DFT results

compound, symmetry, system, theory, result
trigonal CuRh, "P-3m1, No. 164", 3 + 3 superlattice, rSCAN, DOS within ~0.4 eV of E_F 0.855 states/eV per atom
orthorhombic FeSb2 (iron diantimonide), "Pnnm, No. 58", -, DFT-PBE, maximum atom-resolved spin moment 1.065 Bohr magnetons
trigonal BAlAs2, "P3m1, No. 156", -, DFT-HSE06, computed band gap 0.86 eV
ZnCdSeTe, Pmm2, 3 + 3 superlattice, DFT-PBEsol, volume per atom 27.8 Å3/atom